Within PET-OMat-S (machine-learned potential), ZrV2B2 (I4/mmm) is found to have a B0 of 212 GPa.